DFT results

Mg+Sn co-substituted GaN in the zinc blende structure (cation site fractions: Mg 16.7%, Sn 16.7%), stress-free, one quasi-random Ga32Mg8Sn8N48 cell by DFT-PBEsol (remark: not checked against measurements) -> energy relative to the wurtzite phase 2.0 meV per formula unit
cubic boron phosphide, Sr-on-B substitution (SrB) by DFT-r2SCAN -> d_NN(Sr–P) at q = +1 2.44 angstrom, Sr off-site displacement, q = +1 0.83 angstrom, d_NN(Sr–P) at q = 0 2.46 angstrom, Sr off-site displacement, q = 0 0.83 angstrom, d_NN(Sr–P) at q = -1 2.52 angstrom, Sr off-site displacement, q = -1 0.83 angstrom
oxygen interstitial near the interface between monoclinic ZrO2(001) and amorphous SiO2, 3.6 Å into the monoclinic ZrO2 from interface 1, bonded to 1 O + 3 Zr at charge +2, bonded to 3 Zr at charge -2 by DFT-r2SCAN (remark: one site in one model; a metastable level in HSE06; the defect moves or rebonds away from this site; its depth differs with its charge; the same calculation in HSE06 missed its lab check) -> (+1/0) charge transition level above the VBM of monoclinic ZrO2 0.46 eV, (0/-1) charge transition level above the VBM of monoclinic ZrO2 1.79 eV
Hf0.75Zr0.25O2:Ge (Pca2₁, Ge on 6.25% of cation sites), stress-free, one quasi-random Hf23Zr7Ge2O64 cell, uniform polarization reversal with the polar and spacer layers swapping roles by DFT-PBEsol (remark: not checked against measurements; another path to the same state is lower) -> ferroelectric switching energy barrier 48.2 meV per formula unit